Computed values

Ruddlesden-Popper K3Zn2F7, rubidium dopant on a potassium site (12-fold site), 1 out of 6
functional: HSE06
remark: doubtful: it includes the strain energy of another functional's geometry
substitutional energy: 0.14 eV

V2Pt3 (No. 139)
functional: r2SCAN+SOC
remark: doubtful: it includes the strain energy of another functional's geometry
ΔEf: -0.58 eV/atom